Relaxed structures from a DFT study of SiCl adsorbed on Si-terminated tetragonal WSi2(112) precovered with 12.9 O per nm²

They can include metastable forms and reference structures, such as a clean host or a free molecule. Learned potentials proposed many of the starting structures, and made any amorphous part.

A slab (ClO16Si61W24), relaxed in rev-vdW-DF2 with the first 48 atoms held:
102
Lattice="12.8777 0 0 -3.2607 9.6582 0 0 0 25" pbc="T T F"
Si 3.079 3.092 6
Si 9.518 3.092 6
Si -0.154 6.311 6
Si 6.285 6.311 6
Si 3.051 9.531 6
Si 9.49 9.531 6
Si 5.51 2.3 6.67
Si 11.949 2.3 6.67
Si 2.276 5.519 6.67
Si 8.715 5.519 6.67
Si -0.957 8.739 6.67
Si 5.482 8.739 6.67
W 1.479 1.485 7.322
W 7.918 1.485 7.322
W 4.685 4.705 7.322
W 11.124 4.705 7.322
W 1.451 7.924 7.322
W 7.89 7.924 7.322
Si 3.887 0.671 7.973
Si 10.326 0.671 7.973
Si 0.654 3.89 7.973
Si 7.093 3.89 7.973
Si 3.86 7.109 7.973
Si 10.299 7.109 7.973
Si 3.085 3.098 8.643
Si 9.524 3.098 8.643
Si -0.148 6.317 8.643
Si 6.29 6.317 8.643
Si 3.057 9.537 8.643
Si 9.496 9.537 8.643
W 5.493 2.283 9.294
W 11.932 2.283 9.294
W 2.26 5.503 9.294
W 8.699 5.503 9.294
W -0.973 8.722 9.294
W 5.465 8.722 9.294
Si 1.462 1.468 9.946
Si 7.901 1.468 9.946
Si 4.668 4.688 9.946
Si 11.107 4.688 9.946
Si 1.435 7.907 9.946
Si 7.874 7.907 9.946
Si 3.893 0.676 10.616
Si 10.332 0.676 10.616
Si 0.66 3.896 10.616
Si 7.099 3.896 10.616
Si 3.866 7.115 10.616
Si 10.304 7.115 10.616
W 9.518 3.085 11.2
W -0.151 6.305 11.203
W 3.07 9.53 11.197
W 9.465 9.528 11.215
W 6.298 6.312 11.273
W 3.061 3.089 11.37
Si 8.791 5.521 11.943
Si -0.912 8.741 11.916
Si 5.538 2.274 11.954
Si 5.416 8.715 12
Si 11.853 2.261 12.087
Si 2.177 5.532 12.098
Si 8.016 1.514 12.547
Si 4.738 4.741 12.588
Si 11.212 4.787 12.56
Si 1.601 7.964 12.556
Si 7.937 8.009 12.613
Si 1.451 1.454 12.662
W 3.957 0.63 13.14
W 7.206 3.951 13.132
W 10.382 7.195 13.131
W 10.249 0.67 13.224
W 3.898 7.096 13.207
W 0.581 3.909 13.26
Si 3.468 2.88 14.022
Si 7.102 6.258 14.14
O 9.001 3.939 14.515
O -2.803 8.633 14.461
O -0.554 7.114 14.624
O 5.797 0.687 14.658
O 5.729 7.09 14.707
Si 5.64 8.799 14.725
Si 6.749 2.056 14.787
Si 12.032 2.253 14.76
O 2.161 3.54 14.931
Si 5.371 3.995 14.899
Si 9.572 5.519 14.881
Si 1.244 0.285 14.989
Si 9.459 2.322 14.992
Si 1.896 5.206 15.041
O 3.209 6.11 14.987
Si 0.229 8.581 15.031
Si 3.016 8.695 15.004
Si -0.517 5.484 15.134
O 8.168 6.221 15.454
O 0.213 1.339 15.68
O 8.024 1.995 15.832
O 10.822 2.617 15.887
O 10.876 5.355 15.892
O 1.64 8.285 15.852
O 4.414 8.971 15.872
O -0.843 9.406 16.015
O 0.769 5.479 16.223
Cl 5.305 4.684 16.842

A slab (ClO16Si61W24), relaxed in rev-vdW-DF2 with the first 48 atoms held:
102
Lattice="12.8777 0 0 -3.2607 9.6582 0 0 0 25" pbc="T T F"
Si 3.079 3.092 6
Si 9.518 3.092 6
Si -0.154 6.311 6
Si 6.285 6.311 6
Si 3.051 9.531 6
Si 9.49 9.531 6
Si 5.51 2.3 6.67
Si 11.949 2.3 6.67
Si 2.276 5.519 6.67
Si 8.715 5.519 6.67
Si -0.957 8.739 6.67
Si 5.482 8.739 6.67
W 1.479 1.485 7.322
W 7.918 1.485 7.322
W 4.685 4.705 7.322
W 11.124 4.705 7.322
W 1.451 7.924 7.322
W 7.89 7.924 7.322
Si 3.887 0.671 7.973
Si 10.326 0.671 7.973
Si 0.654 3.89 7.973
Si 7.093 3.89 7.973
Si 3.86 7.109 7.973
Si 10.299 7.109 7.973
Si 3.085 3.098 8.643
Si 9.524 3.098 8.643
Si -0.148 6.317 8.643
Si 6.29 6.317 8.643
Si 3.057 9.537 8.643
Si 9.496 9.537 8.643
W 5.493 2.283 9.294
W 11.932 2.283 9.294
W 2.26 5.503 9.294
W 8.699 5.503 9.294
W -0.973 8.722 9.294
W 5.465 8.722 9.294
Si 1.462 1.468 9.946
Si 7.901 1.468 9.946
Si 4.668 4.688 9.946
Si 11.107 4.688 9.946
Si 1.435 7.907 9.946
Si 7.874 7.907 9.946
Si 3.893 0.676 10.616
Si 10.332 0.676 10.616
Si 0.66 3.896 10.616
Si 7.099 3.896 10.616
Si 3.866 7.115 10.616
Si 10.304 7.115 10.616
W 3.062 3.108 11.234
W 9.516 3.104 11.227
W -0.13 6.296 11.195
W 6.252 6.296 11.215
W 3.054 9.523 11.168
W 9.485 9.514 11.253
Si 11.844 2.248 12.003
Si 5.462 2.315 11.997
Si 5.395 8.726 11.995
Si -0.928 8.765 11.994
Si 2.196 5.468 12.119
Si 8.879 5.469 12.072
Si 1.617 1.482 12.538
Si 7.908 1.562 12.506
Si 4.774 4.686 12.568
Si -1.611 4.778 12.624
Si 1.603 7.953 12.555
W 4.001 0.645 13.149
W 7.128 3.914 13.131
W 10.149 0.726 13.247
W 3.897 7.064 13.204
W -2.358 7.169 13.206
Si 8.32 8.335 13.21
W 0.599 3.793 13.277
Si 6.91 6.439 13.625
O 5.922 0.676 14.446
O -0.431 7.057 14.507
O 5.706 7.12 14.636
Si 5.505 8.8 14.625
O -0.106 2.742 14.788
Si 3.717 2.339 14.894
Si 6.452 2.264 14.934
O 3.309 6.109 14.946
Si 0.151 8.637 15.006
Si 2.969 8.733 14.972
Si 11.742 1.484 15.127
Si 2.126 5.042 15.057
Si -0.307 5.456 15.1
Si 9.266 1.862 15.224
O 2.621 3.481 15.294
Si 7.905 4.861 15.284
Si 9.872 6.088 15.447
Si -2.654 8.643 15.537
O 5.064 2.662 15.791
O 1.589 8.39 15.833
O 12.626 0.338 15.897
O 7.789 2.002 15.942
O 4.372 8.961 15.857
O -1.683 5.198 15.959
O -1.098 9.02 16.011
O 10.55 2.093 16.219
O 0.978 5.454 16.163
O 9.673 7.388 16.485
Cl 6.872 5.026 17.067

A slab (ClO16Si61W24), relaxed in rev-vdW-DF2 with the first 48 atoms held:
102
Lattice="12.8777 0 0 -3.2607 9.6582 0 0 0 25" pbc="T T F"
Si 3.079 3.092 6
Si 9.518 3.092 6
Si -0.154 6.311 6
Si 6.285 6.311 6
Si 3.051 9.531 6
Si 9.49 9.531 6
Si 5.51 2.3 6.67
Si 11.949 2.3 6.67
Si 2.276 5.519 6.67
Si 8.715 5.519 6.67
Si -0.957 8.739 6.67
Si 5.482 8.739 6.67
W 1.479 1.485 7.322
W 7.918 1.485 7.322
W 4.685 4.705 7.322
W 11.124 4.705 7.322
W 1.451 7.924 7.322
W 7.89 7.924 7.322
Si 3.887 0.671 7.973
Si 10.326 0.671 7.973
Si 0.654 3.89 7.973
Si 7.093 3.89 7.973
Si 3.86 7.109 7.973
Si 10.299 7.109 7.973
Si 3.085 3.098 8.643
Si 9.524 3.098 8.643
Si -0.148 6.317 8.643
Si 6.29 6.317 8.643
Si 3.057 9.537 8.643
Si 9.496 9.537 8.643
W 5.493 2.283 9.294
W 11.932 2.283 9.294
W 2.26 5.503 9.294
W 8.699 5.503 9.294
W -0.973 8.722 9.294
W 5.465 8.722 9.294
Si 1.462 1.468 9.946
Si 7.901 1.468 9.946
Si 4.668 4.688 9.946
Si 11.107 4.688 9.946
Si 1.435 7.907 9.946
Si 7.874 7.907 9.946
Si 3.893 0.676 10.616
Si 10.332 0.676 10.616
Si 0.66 3.896 10.616
Si 7.099 3.896 10.616
Si 3.866 7.115 10.616
Si 10.304 7.115 10.616
W 9.516 3.088 11.18
W -0.154 6.328 11.194
W 3.045 9.524 11.173
W 3.093 3.079 11.252
W 6.277 6.301 11.287
W 9.508 9.563 11.348
Si 8.764 5.498 11.916
Si 5.543 2.282 12.029
Si 2.184 5.46 12.015
Si -0.884 8.706 11.974
Si 11.822 2.313 12.121
Si 5.327 8.754 12.109
Si 8.021 1.546 12.539
Si 11.17 4.801 12.52
Si 1.397 1.728 12.618
Si 4.798 4.587 12.599
Si 7.909 7.858 12.563
Si 1.571 8.003 12.586
W 10.31 7.142 13.121
W 10.313 0.594 13.184
W 7.234 3.907 13.17
W 0.489 4.002 13.225
W 3.816 6.96 13.229
W 4.072 0.69 13.301
Si 6.253 6.541 13.884
O 2.064 1.064 14.067
Si 9.167 9.188 14.083
O 6.142 0.625 14.47
O 9.173 3.89 14.541
O 7.004 5.309 14.662
Si 9.852 5.401 14.792
O 3.123 6.007 14.792
O -0.402 7.21 14.778
Si 6.816 2.147 15.013
Si 9.626 2.237 14.974
Si 3.162 8.678 14.991
Si 6.074 8.75 15.037
Si 4.187 2.53 15.087
Si -0.408 2.646 15.14
Si 2.093 4.725 15.086
Si -0.272 5.559 15.146
Si 0.381 8.662 15.192
Si 1.247 0.442 15.428
O 3.118 3.562 15.73
O 4.587 8.796 15.826
O 8.221 1.95 15.866
O 10.996 2.531 15.887
O -1.781 5.296 15.871
O 5.554 2.619 16.001
O 1.826 8.386 15.958
O 0.578 1.741 16.157
O 0.983 5.315 16.224
O -0.81 9.331 16.208
Cl 7.355 8.314 16.657

A slab (O16Si60W24), relaxed in rev-vdW-DF2 with the first 48 atoms held:
100
Lattice="12.8777 0 0 -3.2607 9.6582 0 0 0 25" pbc="T T F"
Si 3.079 3.092 6
Si 9.518 3.092 6
Si -0.154 6.311 6
Si 6.285 6.311 6
Si 3.051 9.531 6
Si 9.49 9.531 6
Si 5.51 2.3 6.67
Si 11.949 2.3 6.67
Si 2.276 5.519 6.67
Si 8.715 5.519 6.67
Si -0.957 8.739 6.67
Si 5.482 8.739 6.67
W 1.479 1.485 7.322
W 7.918 1.485 7.322
W 4.685 4.705 7.322
W 11.124 4.705 7.322
W 1.451 7.924 7.322
W 7.89 7.924 7.322
Si 3.887 0.671 7.973
Si 10.326 0.671 7.973
Si 0.654 3.89 7.973
Si 7.093 3.89 7.973
Si 3.86 7.109 7.973
Si 10.299 7.109 7.973
Si 3.085 3.098 8.643
Si 9.524 3.098 8.643
Si -0.148 6.317 8.643
Si 6.29 6.317 8.643
Si 3.057 9.537 8.643
Si 9.496 9.537 8.643
W 5.493 2.283 9.294
W 11.932 2.283 9.294
W 2.26 5.503 9.294
W 8.699 5.503 9.294
W -0.973 8.722 9.294
W 5.465 8.722 9.294
Si 1.462 1.468 9.946
Si 7.901 1.468 9.946
Si 4.668 4.688 9.946
Si 11.107 4.688 9.946
Si 1.435 7.907 9.946
Si 7.874 7.907 9.946
Si 3.893 0.676 10.616
Si 10.332 0.676 10.616
Si 0.66 3.896 10.616
Si 7.099 3.896 10.616
Si 3.866 7.115 10.616
Si 10.304 7.115 10.616
W 9.514 3.087 11.21
W -0.149 6.309 11.21
W 6.281 6.305 11.246
W 3.072 9.523 11.196
W 9.478 9.534 11.216
W 3.047 3.074 11.305
Si 5.545 2.275 11.945
Si -0.899 8.742 11.927
Si 8.722 5.551 12
Si 5.422 8.691 12.011
Si 11.854 2.262 12.101
Si 2.202 5.537 12.066
Si 8.039 1.484 12.521
Si 4.755 4.72 12.649
Si 11.217 4.795 12.557
Si 1.604 7.968 12.567
Si 7.946 7.982 12.561
Si 1.472 1.46 12.678
W 4 0.652 13.148
W 10.368 7.196 13.143
W 10.269 0.636 13.226
W 7.176 3.885 13.151
W 3.9 7.099 13.223
W 0.615 3.925 13.257
Si 3.554 2.978 13.855
O 9.055 3.927 14.5
O -2.8 8.636 14.481
Si 6.898 5.848 14.568
O -0.517 7.138 14.65
O 5.866 0.732 14.694
Si 5.661 8.756 14.722
Si 6.792 2.122 14.794
Si -0.772 2.335 14.796
O 5.756 7.034 14.763
O 2.314 3.608 14.878
Si 9.589 5.52 14.889
Si 1.255 0.295 14.976
Si 9.5 2.313 14.987
Si 1.945 5.245 15.036
O 3.228 6.191 15.038
Si 0.265 8.606 15.039
Si 3.056 8.722 15.035
Si -0.479 5.504 15.132
O 8.168 6.121 15.593
O 0.231 1.347 15.688
O 8.07 1.984 15.835
O 10.858 2.619 15.89
O 10.913 5.354 15.882
O 1.671 8.331 15.876
O 4.465 8.949 15.899
O -0.817 9.445 16
O 0.808 5.471 16.22
